DFT results

formula  space group  case  theory  remark  result
NaBaIrH6  F-43m  -  PBEsol+D3(BJ)-ATM  -  E_form -0.58 eV atom⁻¹
Cu5Ag  #155  -  DFT-r2SCAN  -  atomic volume 12.5 A^3/atom
Sn8Pt3Ir  #221  -  WC  doubtful  N(E) within ~0.4 eV of EF 0.387 states/eV per atom
ordered InAs0.8Sb0.2  #82  applied [001]–[110] shear of +1.2%  DFT-PBEsol  -  lowest q = 0 optical phonon frequency ν_opt (minus sign if imaginary) 52.30 1/cm
Ni2CoPt6Mg3  #12  -  SOGGA  -  E_form -0.40 eV atom⁻¹
AlB2N3  #44  at 6 GPa  rSCAN  -  calculated lowest direct bandgap 3.934 eV
Ga3Sr3Ge2SbO14  #150  -1.5% (0001) biaxial strain  GW (G0W0 from r2SCAN)  -  calculated lowest direct bandgap 5.782 eV
SiGe3N4O2  P1  -  r2SCAN+D3(BJ)-ATM  -  atomic volume 12.6 A^3/atom
AuNi3  Pm-3m  -  r2SCAN+rVV10  -  E_form 0.12 eV atom⁻¹
post-perovskite MgGeO3  Cmcm  +2.25% uniaxial strain along [010], other dimensions held  PET-OMat-S (machine-learned potential)  -  E(ε) − E(0) 4.579 meV/atom; axial stress under uniaxial loading (tensile positive) 6.803 GPa
Zn2AuTa  #225  -  DFT-r2SCAN  -  calculated band gap 0.00 eV
Pd5AuAs  #123  -  DFT-PBEsol  -  atomic volume 15.6 A^3/atom
Pd2PtMg  #123  -1% (001) biaxial strain  DFT-PBEsol  -  N(E) within ~0.2 eV of EF 0.995 states/eV per atom; mean magnitude of the group velocity on the Fermi surface 3.784 10⁵ m/s; E(ε) − E(0) 1.261 meV/atom; ⟨σ∥⟩ (tension positive) -1.534 GPa
ScZnCuSe3  #8  in the unit cell of CuZnGaSe3  DFT-PBEsol  without LO-TO splitting  top zone-centre optical mode 315 1/cm
MoSbAs  #12  -  PET-MAD-S 1.6 (machine-learned potential)  -  atomic volume 20.0 A^3/atom
ZnMg2N2  #139  uniaxial strain ε = +2% along [100]  DFT-r2SCAN  -  directionally averaged lattice thermal conductivity κL at 300 K 15.06 W/m·K; lattice thermal conductivity perpendicular to the c axis at 300 K 12.58 W/m·K; phonon thermal conductivity along the c-axis at 300 K 20.03 W/m·K; mean phonon thermal conductivity κph at 300 K, excluding phonon-isotope scattering 15.96 W/m·K
GaSc2N3  #71  +2.4% (001) biaxial strain  DFT-HSE06  -  calculated lowest direct bandgap 2.996 eV
Al4NP3  #8  -  SOGGA  -  bulk modulus B0 102 GPa
TiVMoIr  F-43m  -  PET-OMat-S (machine-learned potential)  -  lowest q = 0 optical phonon frequency ν_opt (minus sign if imaginary) 182.1 1/cm
Sc2MgC  #166  -  vdW-DF3-opt1  -  atomic volume 18.7 A^3/atom
Nb3WNi2Al6  R3m  -  DFT-r2SCAN  -  ρ 7.083 g/cc; mean nearest-neighbor separation 2.555 Å; unit-cell edge length a 5.081 Å; cell parameter along the c axis 23.34 Å; mean interatomic distance between tungsten and its 16 nearest neighbouring atoms 2.941 Å; mean interatomic distance between niobium and its 16 nearest neighbouring atoms 2.954 Å
AgPdN2  #166  -  DFT-r2SCAN  -  E_form 1.00 eV atom⁻¹
Ni2TiCoN  #123  -  DFT-PBEsol  doubtful  N(E) within ~0.4 eV of EF 1.256 states/eV per atom; DOS spin polarization near EF -21.95 %; G_Hill 38.53 GPa; Hill Young's modulus EH 109.5 GPa; second-order elastic constant C11 340.6 GPa; second-order elastic constant C12 151.5 GPa
ThNa2Br3Cl3  #157  -  rVV10  doubtful  me* 9.06 m_0